First-principles data

Calculations on SiCl2 adsorbed on TiN(111), with a full layer of NH in the places of the next N (coverage 1.08 per nm², intact) with vdW-DF2 (remark: an idealized termination) yield a shortest bond from adsorbate Si to surface N of 1.79 Å.